According to DD-RSH-CAM with spin-orbit coupling, inverse spinel Zn2SnO4 in Imma has a computed band gap of 4.30 eV.

According to r2SCAN meta-GGA, rhombohedral Ag3SF in R3, no. 146 has a density of 6.97 g/cm³ and a cohesive energy of 3.05 eV/atom.

At the r2SCAN+rVV10 level, α-zirconium in P6_3/mmc, no. 194 shows a bulk modulus of 97 GPa. Measurements on it find a bulk modulus of 94.9 GPa (hcp).

According to r2SCAN meta-GGA, Ag2CrO2 in P-3m1 has a volume of 13.0 Å³ per atom.

According to r2SCAN+rVV10, Ca3CdSe4 in P-43m has a magnetic moment of 0.00 μB per atom.

According to RPBE, monoclinic Fe3Sn4 in C2/m, no. 12 (remark: on (20−1)) has a double layer's capacitance in RPBE of 16.4 μF/cm² and a potential of zero charge in RPBE of -0.65 V.

At the the study of a defect (r2SCAN, against HSE06's band edges) level, an antimony substitutional on silicon in 8H-carborundum shows a defect's formation energy in mid-gap, under the growth that favours it of 2.77 eV.

According to r2SCAN meta-GGA, monoclinic Sc2VTe4 in C2/m, no. 12 has a bulk modulus of 47 GPa.

At the derived from HSE06, and from the study of self-trapping (r2SCAN, with the carrier's self-interaction removed), with any spin-orbit correction level, α-NbO2 in I41/a shows a computed band gap, with any spin-orbit shift, less the depth of the self-trapped electron's level of 1.07 eV.

At the r2SCAN meta-GGA level, trigonal FeCo4Al in P3m1, no. 156 shows a shear modulus of 106 GPa and a Young's modulus of 267 GPa.

At the r2SCAN meta-GGA level, monoclinic Li5GaGe2O8 in Pc, no. 7 shows a shear modulus of 46 GPa and a Young's modulus of 117 GPa.

According to the study of adsorption in HSE06+D4 (starting from r2SCAN's structures), a (001)-oriented surface of ThCr2Si2-type SrRh2As2 has an adsorption energy of H by HSE06+D4 of 0.45 eV, an adsorption energy of CO by HSE06+D4 of -0.65 eV and an adsorption energy of H less that of CO by HSE06+D4 of 1.09 eV.

According to r2SCAN+rVV10, the (001) surface of Ba3RuO6 in P21/c has a surface energy of 0.77 J/m².

At the G0W0 from r2SCAN (with r2SCAN's spin-orbit coupling added) level, monoclinic Al2TeSe2 in Cc, no. 9 shows a computed least direct gap by G0W0 with spin-orbit coupling of 2.45 eV and a computed excess of the least direct gap over the band gap by G0W0 with spin-orbit coupling of 0.05 eV.

At the r2SCAN+rVV10 level, trigonal BaLaPd2Sb2 in P-3m1, no. 164 shows a density of 7.38 g/cm³, an energy above competing phases of -20 meV/atom, a cohesive energy of 4.65 eV/atom and a states at Fermi level of 0.27 per eV per atom.

At the r2SCAN+U with 1.7 eV on Co level, a (110)-oriented surface of tetragonal SrNdCoO4 in I4mm, no. 107 (on: anion, u: Co 1.7) shows an adsorption energy of H on an anion of -1.70 eV.

At the r2SCAN meta-GGA level, hexagonal Mg4Al3 in P6/mmm, no. 191 shows a magnetic moment of 0.00 μB per atom.

According to r2SCAN+U, monoclinic PbMn24Si7O32F16 in Cm, no. 8 has a magnetic moment of 0.00 μB per atom.

At the r2SCAN meta-GGA level, Sc2SbTe in P63/mmc shows a formation energy of -1.27 eV per atom.

At the GW (G0W0 from r2SCAN) level, orthorhombic CdSiN2 in Pna2_1, no. 33 (start: r²SCAN) shows a computed band gap of 3.09 eV.

According to r2SCAN meta-GGA, monoclinic CuPtS2 in C2/m, no. 12 has a formation energy of -0.26 eV per atom.

At the r2SCAN meta-GGA level, a (001)-oriented surface of tetragonal HfPd5Si in P4/mmm, no. 123 shows an adsorption energy of whole H2O in r2SCAN of -0.28 eV.

At the r2SCAN meta-GGA level, the (103) surface of SrNi2Ge2 in I4/mmm shows an adsorption energy of O by r2SCAN of -0.86 eV, an adsorption energy of N by r2SCAN of 0.45 eV and an adsorption energy of N less that of O by r2SCAN of 1.313 eV.

At the r2SCAN meta-GGA level, a (100)-oriented surface of monoclinic LiErW2O8 in P2/c, no. 13 (remark: 4f levels left out) shows an ionization energy of 7.50 eV.